Simulation summary

Q: What does ωB97M-V//ωB97X-D3(BJ) give for the ligand redistribution TaH(CH₃O)₄(g) + SiH₄(g) → TaH₂(CH₃O)₃(g) + SiH₃OCH₃(g) (remark: not checked against measurements; the saddle lies below the separated products)?
A: The enthalpic barrier at 298 K from infinitely separated reactants along the singlet reaction path is 34.1 kJ/mol.

Task: estimate the r²SCAN-D4//ωB97X-D3(BJ) result for the ligand redistribution Pt(CH₃)₂(CO)₂(g) + SiCl(CH₃)₃(g) → Pt(CH₃)Cl(CO)₂(g) + Si(CH₃)₄(g) (remark: not checked against measurements).
Answer: enthalpic barrier at 298 K from infinitely separated reactants along the singlet reaction path 200.9 kJ/mol

Q: What does ωB97M-V//ωB97X-D3(BJ) give for the gas-phase oxidative addition of SiH₂Cl₂ to IrH(CO)₃ to form IrH(SiH₂Cl)Cl(CO)₃ (remark: this method missed its lab check on activation energies)?
A: The enthalpic barrier at 298 K from infinitely separated reactants along the singlet reaction path is 50.4 kJ/mol.

Q: What does r²SCAN-D4//ωB97X-D3(BJ) give for the gas-phase abstraction Ni(dmap)2 + CH3 → Ni(CH3N(CH3)CH2C(CH3)O)(dmap) + CH4 (dmap: 1-dimethylamino-2-propoxide) (remark: the same calculation in ωB97M-V missed its lab check on activation energies)?
A: The activation enthalpy ΔH‡ at 298 K for the doublet pathway from isolated reactants is 1.1 kJ/mol.